We ran GGA-PBEsol on the (11-20) surface of AlVC2 [R3m] (9.8 Å film) and found that its ionization potential (IP) is 4.6 eV.

When a C substitutional on N in Na₂NBr [#187] (1 in 8) is calculated with revTPSS, the N(E) within ~0.4 eV of EF is 0.266 states/eV per atom.

When Cs₆O₂ICl [#187] is calculated with HSE06@PBE, the computed lowest direct bandgap is 3.122 eV.

When a neutral B-site vacancy (site 2 of 2) in TiNbB₂ [#38] (28-atom cell, from the pure elements) is calculated with rev-vdW-DF2 (remark: doubtful: it includes the strain energy of another functional's geometry), the ΔEf is 3.3 eV.

We ran GGA-PBEsol on a neutral Li interstitial in SrMgSe2 [R-3m] (under -1.5% of biaxial strain in the (0001) plane ({111} on the underlying cubic axes), 28-atom cell) and found that its largest host-atom relaxation distance is 0.253 Å.

When the Mg₂CdZnO₄ (110) surface [#99] (4.4 Å film) is calculated with GGA-PBEsol, the ionization potential (IP) is 5.0 eV.

When the TiIrO₄ (010) surface [#65] (6.5 Å film) is calculated with LDA, the N(E) within ~0.2 eV of EF is 0.643 states/eV per atom.

When ZrVC₂ [#166] is calculated with r²SCAN, the formation energy is -0.7 eV/atom.

When Cu4Al3 [R-3m] is calculated with MACE-MPA-0 (machine-learned potential), the formation energy is 0.0 eV/atom.

We ran GGA-PBE on the MgInAlO₄ (112̄0) surface [#160] (6.6 Å film) and found that its computed lowest direct bandgap is 2.046 eV.

We ran GGA-PBEsol on the ordered Mg₀.₅Cd₀.₅Te (112̄0) surface [#156] (9.2 Å film) and found that its ionization potential (IP) is 5.7 eV.

We ran GGA-PBE on the (100) surface of LuZrAu4 [C2/m] (8.9 Å film) and found that its nearest-neighbor distance averaged over all atoms is 2.917 Å, its geometric slab thickness excluding atomic radii is 7.427 Å and its shortest interatomic distance is 2.860 Å.

When the (100) surface of LiP5 [Pna21] (10.5 Å film) is calculated with LDA, the electron affinity (EA) is 4.2 eV.

When the IrCu₅ (100) surface [#12] (12.5 Å film) is calculated with GGA-PBEsol, the N(E) within ~0.2 eV of EF is 0.552 states/eV per atom.

When a (100) slab of WIr (about 11 Å thick, with Ru for the outermost Ir) is calculated with GGA-PBEsol, the N(E) within ~0.2 eV of EF is 0.823 states/eV per atom.

We ran GGA-PBEsol on ZnCdIn₄O₈ [#216] and found that its compression modulus is 141 GPa.